Simulation summary

1. hexagonal boron nitride, Ru substitutional on B: r2SCAN+rVV10 (remark: this charge state isn't settled) QTAIM charge of the Ru atom with the defect in the -3 charge state 0.49 e